First-principles data

compound	symmetry	system	functional	volume [Å³/atom]
Y₂HfGeO₇	Cm	+0.8% uniaxial deformation along [010]	PBE	15
Sr₃FeTeO₇	I4mm	-	CHGNet 0.3.0 (machine-learned potential)	15